compound & space group & theory & result \\
\hline
monoclinic V$_3$Se$_7$ & C2/m, #12 & GGA-PBE & mean atomic volume 22.6 A^3/atom \\
orthorhombic MgMn$_4$Te$_5$ & C222$_1$, #20 & r2SCAN+rVV10 & theoretical E$_g$ (direct) 0.86 eV \\
trigonal BaFeAlH$_6$ & P312, #149 & r²SCAN & E$_f$ -0.29 eV atom⁻¹ \\
orthorhombic AgMn$_2$FeTe$_4$ & P222$_1$, #17 & r²SCAN & magnetic moment 0.00 μB per atom \\